Calculated properties

| Compound | Symmetry | System | Functional | Remark | Result |
|---|---|---|---|---|---|
| Mo4V | R-3m | - | r2SCAN+SOC | - | electronic density of states near the Fermi level (within about 0.2 eV) 0.501 states/eV per atom |
| GeSe2 | I-42d | Bi substituting for Se, 1 in 32 | GGA-PBEsol | - | substitutional energy 1.08 eV |
| ordered GaP0.75As0.25 | P2221 | Te_As center, 1 in 4 | BEEF-vdW | doubtful: it includes the strain energy of another functional's geometry | substitutional energy 1.22 eV |
| AsCuSr | - | thin film exposing the (11-20) face, about 8 Å thick (on the ordered crystal's own axes) | DFT-LDA | - | electron affinity (EA) 3.27 eV |
| ordered Pb3SnSe3.5Te0.5 | Pm | S_Se center (site 4 of 7), 1 in 14 | r2SCAN+SOC | doubtful: it includes the strain energy of another functional's geometry | substitutional energy 0.04 eV |
| CoNa2Se2 | Ibam | Au_Co center, 1 in 6 | GGA-PBEsol | not the ground state | electronic density of states near the Fermi level (within about 0.4 eV) 0.631 states/eV per atom; spin polarization P close to the Fermi level -45.89 %; net μ_spin per cell 15.35 μ_B; highest spin moment of any atom 2.155 μ_B |
| GaNi3Pt4 | I4/mmm | (100) surface, 5.8 Å film | GGA-PBEsol | - | surface energy per unit area 2.26 J m⁻² |
| PoY | Fm-3m | Y_Po^{×} center, 32-atom cell, Y-rich | PET-MAD-S 1.6 (machine-learned potential) | - | ΔEf 2.33 eV |
| CdPb3SnTe5 | Cm | In_Pb center (site 2 of 3), 1 in 9 | PET-OMAD-S (machine-learned potential) | - | substitutional energy 0.19 eV |
| spinel Al2CdO4 | - | - | r²SCAN | - | compression modulus 196 GPa |
| CSc6Si2 | Fm-3m | (111) surface, 15.0 Å film | r²SCAN | - | work function 3.69 eV |
| O11SrTa4 | P6322 | Mg_Ta center (site 2 of 2), 1 in 8 | GGA-PBEsol | - | unit-cell parameter a 6.254 Å; c 12.44 Å; avg. dopant–NN distance (6 neighbors) 2.051 Å; atomic volume change ΔΩ/Ω0 0.533 % |
| GePd5 | C2/m | (110) surface, 8.9 Å film | GGA-PBEsol | - | work function 5.10 eV |
| ordered In0.4Al0.6As0.4Sb0.6 | Cm | Si_As center (next to 1 Al and 3 In), 1 in 6 | GGA-PBEsol | doubtful | substitutional energy 1.40 eV |
| Co6Ga5Al | Cmmm | (010) surface, 6.0 Å film | r²SCAN | - | electronic density of states near the Fermi level (within about 0.2 eV) 0.781 states/eV per atom |
| SrAg2In5 | Immm | (010) surface, 12.2 Å film | r²SCAN | - | work function 4.06 eV |